First-principles data

compound; symmetry; system; method; remark; IP [eV]; expt.
Hg3Se2Te (010) surface; Imm2, orthorhombic; film 13.6 angstroms in thickness; PBE; -; 5.16; -
Pb2SnSe3; I4/mmm; (100) surface, 8.6 Å film; PBEsol; -; 4.55; -
CuPt-type In0.5Al0.5P (11-20) surface; -; film 4.0 angstroms in thickness; PW91; -; 5.67; -
CdCl2; R-3m, rhombohedral; 2D slab, 2 monolayers; r²SCAN+D3(BJ); -; 8.38; -
CdCaAsBr (11-20) surface; P-6m2, hexagonal; film 4.8 angstroms in thickness; PBEsol; -; 4.82; -
AgCl; P63mc; (10-10) surface, 14.5 Å film; HSE06@PBE; -; 7.49; AgCl (Fm-3m): ionisation energy = 6 eV (photoemission threshold)
ordered WS0.5Se1.5; C2/m, monoclinic; 2D slab, 2 monolayers; LDA; -; 5.04; -
PtK2C2 (11-20) surface; P-3m1, trigonal; film 5.2 angstroms in thickness; HSE06@PBE; -; 2.03; -
PbBr2; P-3m1, trigonal; 2D slab, 2 monolayers; PBE0@PBE; -; 7.90; -
ZrOSe (100) surface; P4/nmm, tetragonal; film 9.1 angstroms in thickness; PBEsol; -; 5.18; -
alpha-ZrNBr; -; 2D slab, 2 monolayers; r²SCAN+D3(BJ); -; 6.70; -
AlGaB2N4 (010) surface; Cm, monoclinic; film 4.2 angstroms in thickness; PBEsol; -; 5.47; -
TiZnO2Cl2; -; point defect Br_{Cl} (next to 2 Ti) in a sheet, 1 of 8 replaced; PBEsol; doubtful; 7.43; -
theta-Al2O3 (100) surface; C2/m, monoclinic; film 22.9 angstroms in thickness; HSE06@PBE; -; 8.15; -
orthorhombic MgGeN2 (100) surface; Pna21, orthorhombic; film 11.1 angstroms in thickness; HSE06@PBE; -; 5.74; -
H2Cd2O2BrCl (11-20) surface; P3m1, trigonal; film 9.2 angstroms in thickness; HSE06; -; 7.60; -
HfSSe; C2/m, monoclinic; 2D slab, 2 monolayers; PBE+D3(BJ); -; 5.67; -
Ti2N2O; Cmc21; (010) surface, 6.0 Å film; PBEsol; -; 4.83; -
ordered Hf0.5Zr0.5O2 (100) surface; C2/m, monoclinic; film 5.9 angstroms in thickness; PBEsol; doubtful: the cells may differ in a second way, such as a distortion that only some of them made, so their differences needn't come from the stated change; 6.64; -
Si (110) surface; -; hydrogen-terminated film, 7.7 Å thick; PBEsol; -; 4.73; -
ordered In0.8Al0.2P (11-20) surface; R3m, rhombohedral; film 6.1 angstroms in thickness; LDA; -; 5.51; -
CuC2N2S2; P-1; sheet, 1 layer; PBE+D3(BJ); not the ground state; 5.81; -
SnNaN (11-20) surface; P63mc, hexagonal; film 8.3 angstroms in thickness; LDA; -; 3.61; -
ordered Si0.5Ge0.5 (010) surface; Cm, monoclinic; hydrogen-terminated film, 4.0 Å thick; HSEsol; -; 5.54; -
TlAgTe (010) surface; Pnma, orthorhombic; film 9.9 angstroms in thickness; HSE06@PBE; -; 5.18; -
Zn3S2Se; Imm2; (010) surface, 11.6 Å film; HSE06@PBE; -; 6.51; -
SnHfS2Se2; P2/m, monoclinic; 2D slab, 1 layer thick; r²SCAN+rVV10; -; 6.48; -
Pb2ZrTiO6; Amm2; (010) surface, 12.0 Å film; PBE; -; 5.29; -
LiO4I; I41/a; sheet, 2 layers; r²SCAN+D4; -; 8.81; -
SiSe2; I-42d; (110) surface, 10.0 Å film; r2SCAN; -; 6.46; -
Ga2AlAsSb2; -; (010) film, about 9 Å thick ({100} on the underlying tetragonal axes); PBE; -; 4.65; -
ScAlN2; Pmmn; (010) surface, 6.5 Å film; HSE06; -; 4.61; -